First-principles data

According to r2SCAN+rVV10, one adsorbed Cu atom at an A-type step (square microfacet) of Cu(111) with an alternating Cu–Ti step edge (remark: this method missed its lab check on metal adatoms; the added element's arrangement is assumed) has a ΔE_ads at the bottom of the step, from the free atom (negative for exothermic adsorption) of -3.872 eV. According to DFT-PBEsol, the W monomer at an A step (square microfacet) on Ru(0001) (remark: the same calculation in r2SCAN+rVV10 missed its lab check on metal adatoms; the adatom is metastable, as it's lower once it enters or rearranges the surface) has a ΔE_ads at the bottom of the step, from the free atom (negative for exothermic adsorption) of -8.741 eV. At the RPBE level, a single Au atom adsorbed at a close-packed step of Mo(110) (remark: the same calculation in r2SCAN+rVV10 missed its lab check on metal adatoms) shows a ΔE_ads at the bottom of the step, from the free atom (negative for exothermic adsorption) of -3.374 eV. According to DFT-PBEsol, a single copper adatom at the B-type step edge, with its triangular microfacet, on aluminum (111) (remark: the same calculation in r2SCAN+rVV10 missed its lab check on metal adatoms) has a ΔE_ads at the bottom of the step, from the free atom (negative for exothermic adsorption) of -4.013 eV. At the r2SCAN+rVV10 level, the Au monomer at an A step (square microfacet) on Co(0001) (remark: this method missed its lab check on metal adatoms) shows a ΔE_ads at the bottom of the step, from the free atom (negative for exothermic adsorption) of -4.205 eV. According to r2SCAN+rVV10, the Al monomer at an A step (square microfacet) on Pt(111) (remark: this method missed its lab check on metal adatoms; the slab's magnetism may be an artefact) has a ΔE_ads at the bottom of the step, from the free atom (negative for exothermic adsorption) of -6.372 eV. According to r2SCAN+rVV10, a single Ir adatom at a B-type step on Ir(111) with Mn in every other edge site (remark: this method missed its lab check on metal adatoms; the adatom is metastable, as it's lower once it enters or rearranges the surface; the added element's arrangement is assumed) has a ΔE_ads at the bottom of the step, from the free atom (negative for exothermic adsorption) of -6.485 eV. At the RPBE level, one adsorbed Rh atom at an A-type step (square microfacet) of Rh(111) with an alternating Rh–W step edge (remark: the same calculation in r2SCAN+rVV10 missed its lab check on metal adatoms; the added element's arrangement is assumed) shows a ΔE_ads at the bottom of the step, from the free atom (negative for exothermic adsorption) of -5.216 eV. According to RPBE, a lone Au adatom at a B-type step edge on the Au(111) surface (remark: the same calculation in r2SCAN+rVV10 missed its lab check on metal adatoms) has a ΔE_ads at the bottom of the step, from the free atom (negative for exothermic adsorption) of -2.286 eV. According to r2SCAN+rVV10, one adsorbed Ag atom at a close-packed step edge of Ag(100) (remark: this method missed its lab check on metal adatoms) has a ΔE_ads at the bottom of the step, from the free atom (negative for exothermic adsorption) of -2.916 eV.